{"formula": "rhombohedral NbHf5N6", "sg": "R32", "case": "neutral Hf on the Nb site (Hf_Nb), relative to the pure elements, supercell of 48 atoms", "xc": "MACE-MPA-0 (machine-learned potential)", "formation energy [eV]": -1.37}
{"formula": "Sc5ZrRh4", "sg": "P4/mmm", "xc": "HSE06", "remark": "doubtful: it includes the strain energy of another functional's geometry", "ΔH_f [eV atom⁻¹]": -0.99}
{"formula": "hexagonal Li2S(11-20)", "sg": "P63/mmc", "case": "d_slab = 3.9 Å", "xc": "r2SCAN", "electron affinity χ [eV]": 1.36}
{"formula": "tetragonal NaFrH2", "sg": "P4/nmm", "case": "neutral H self-interstitial (H_i), 32 atoms/cell", "xc": "HSE06", "remark": "doubtful: the cell's symmetry or starting geometry may have kept it from a lower structure", "calculated widest gap in the density of states around E_F [eV]": 1.852, "calculated E_gap (HOMO-LUMO) [eV]": 1.401, "total magnetization of the cell [μB]": 1}